Calculated properties

gaseous NbOBr3, name: tribromooxoniobium; ωB97X-D3(BJ); distance between the niobium and oxygen atoms: 1.667 Å; distance between the central Nb atom and a coordinating Br atom: 2.412 Å; Br-Nb-Br bond angle: 111 deg; Br–Nb–O valence angle: 108 deg
gas-phase conversion of NbF5 to Nb(OOH)F4 via protonolysis by H2O2 with release of HF; ωB97X-D3(BJ); length of the newly formed Nb–O bond in the first product: 1.97 Å; Nb–O Mayer bond order in the first product (new bond): 1.23; charge on Nb in the first product from Hirshfeld population analysis: 1.07 e; interatomic distance R(H-F) of the newly created bond in the second product: 0.93 Å; H-F Mayer BO (bond formed, product 2): 0.97
intermediate that forms when the F⁻ ion cleaves the Nb–O bond of an aqueous NbO(OH)2-ONbO(OH)2 cluster representing Nb2O5, 3 further explicit waters, etchant at 1 mol/L, a path on which the metal first binds the new group; at this point: with the bond whole and a new group other than water on the metal; B3LYP-D4/C-PCM; Nb–O(leaving group) distance: 2.063 Å; Nb–F distance to the incoming group: 1.987 Å; angle between the newly bound group and the leaving group at the reaction center: 83 deg
the fourth transition state in the aqueous cleavage of the Nb-O bond of NbO(OH)2-ONbO(OH)2 (a cluster model of Nb2O5) by HF2⁻, 3 further explicit waters, etchant at 1 mol/L, a path on which the metal first binds the new group; at this point: Nb-O breaks; B3LYP-D4/C-PCM; Nb–O(leaving group) distance: 3.506 Å; magnitude of the imaginary frequency ν‡: 40 cm⁻¹
gaseous NbO(NMe2)3; PBE0-D3(BJ); Nb-O bond distance, center to ligand: 1.702 Å; Nb-N bond distance, center to ligand: 1.991 Å; intrinsic atomic orbital partial charge on the central niobium: 1.50 e; QTAIM charge on the central Nb: 2.50 e
gaseous Nb(OEt)4, name: tetraethoxoniobium; ωB97X-D3(BJ); distance between the central Nb atom and a coordinating O atom: 1.907 Å; minimum bond angle θ(O–Nb–O): 98 deg; largest O–Nb–O bond angle: 133 deg
gaseous Nb(OH)3, name: trihydroxoniobium; ωB97X-D3(BJ) (remark: a ground state's spin is unsure); distance between the central Nb atom and a coordinating O atom: 1.859 Å; O-Nb-O bond angle: 120 deg
transition state of the gas-phase ligand metathesis of Nb(CH3O)5 with SiH2Cl2 yielding Nb(CH3O)4Cl and SiH2ClOCH3, reaction step 1 of 2 on the singlet potential energy surface; ωB97X-D3(BJ); Nb-O internuclear distance for the bond broken in going from reactants to products: 1.98 Å; Nb–O Mayer BO (bond cleaved in the reaction): 0.71; Si-Cl internuclear distance for the bond broken in going from reactants to products: 2.06 Å; Si–Cl Mayer BO (bond cleaved in the reaction): 1.06; d(Nb–Cl) for the bond formed by the reaction: 3.30 Å; Nb-Cl Mayer bond order (bond formed by the reaction): 0.14
transition state of the gas-phase ligand metathesis of Nb(CH3O)5 with Si2H6 yielding NbH(CH3O)4 and CH3OSiH2SiH3, singlet pathway; ωB97X-D3(BJ); r(Nb–O) for the bond being broken: 2.13 Å; Mayer bond order (MBO) of the Nb–O bond being broken: 0.40; r(Si–H) for the bond being broken: 1.63 Å; Mayer bond order (MBO) of the Si–H bond being broken: 0.54; forming Nb–H bond length: 1.97 Å; Mayer bond order of the forming Nb-H bond: 0.41
gaseous Nb(O)Me3⁺, doublet, cation of: trimethyloxoniobium; ωB97X-D3(BJ); distance between the niobium and oxygen atoms: 1.659 Å; center-to-ligand d_min(Nb–C): 2.095 Å; largest Nb–C separation between centre and ligand: 2.473 Å; minimum bond angle θ(C–Nb–C): 109 deg; largest C–Nb–C bond angle: 116 deg; smallest ∠(C–Nb–O): 103 deg
gaseous Nb(O)Me2⁻, triplet, anion of: dimethyloxoniobium; ωB97X-D3(BJ) (remark: a ground state's spin is unsure); distance between the niobium and oxygen atoms: 1.735 Å; distance between the central Nb atom and a coordinating C atom: 2.276 Å; C-Nb-C bond angle: 119 deg; C–Nb–O valence angle: 120 deg
third transition state in the aqueous cleavage of the Nb-O bond of NbO(OH)2-ONbO(OH)2 (a cluster model of Nb2O5) by H2O2 (keeping its O-O bond), 3 further explicit waters, etchant at 1 mol/L, a path on which the metal first binds the new group; at this point: Nb-O forms and H transfer; B3LYP-D4/C-PCM; Nb–O(leaving group) distance: 2.453 Å; magnitude of the imaginary frequency ν‡: 534 cm⁻¹
the gas-phase ligand exchange Nb(CH3O)5 + Si2H6 → NbH(CH3O)4 + CH3OSiH2SiH3; ωB97X-D3(BJ); d(Nb-O) for the reacting bond of reactant 1: 1.90 Å; MBO of the reacting Nb–O bond in reactant 1: 0.96; Hirshfeld charge of Nb in the first reactant: 1.00 e; second reactant's reacting Si–H bond length: 1.49 Å; Mayer bond order (MBO) of the reactive Si–H bond in the second reactant: 0.95; second reactant's Hirshfeld charge on the reaction-site silicon atom: 0.2 e
the second transition state in the aqueous cleavage of the Nb-O bond of NbO(OH)2-ONbO(OH)2 (a cluster model of Nb2O5) by HCl, 3 further explicit waters, etchant at 1 mol/L, its parts already together, a path on which the metal first binds the new group; at this point: 2 H transfers; B3LYP-D4/C-PCM; Nb–O(leaving group) distance: 1.961 Å; magnitude of the imaginary frequency ν‡: 530 cm⁻¹
third intermediate in the aqueous cleavage of the Nb-O bond of NbO(OH)2-ONbO(OH)2 (a cluster model of Nb2O5) by HF2⁻, 3 further explicit waters, etchant at 1 mol/L, a path on which the metal first binds the new group; at this point: with the bond whole and a new group other than water on the metal; B3LYP-D4/C-PCM; Nb–O(leaving group) distance: 2.101 Å
gas-phase ligand-exchange reaction Nb(CH3O)5 + AlH3 → NbH(CH3O)4 + AlH2(CH3O); ωB97X-D3(BJ); d(Nb-O) for the reacting bond of reactant 1: 1.90 Å; MBO of the reacting Nb–O bond in reactant 1: 0.96; Hirshfeld charge of Nb in the first reactant: 1.00 e; second reactant's reacting Al–H bond length: 1.59 Å; Mayer bond order (MBO) of the reactive Al–H bond in the second reactant: 0.95; Hirshfeld atomic charge q(Al) in the second reactant: 0.49 e
gaseous Nb(OEt), name: ethoxoniobium; ωB97X-D3(BJ); distance between the niobium and oxygen atoms: 1.895 Å